| Crystal | Symmetry | Theory | ΔE_mix vs. Imma TaRu and Imma TaOs [meV per atom] |
|---|---|---|---|
| monoclinic Ta2OsRu | C2 | RPA@r2SCAN | -6.317 |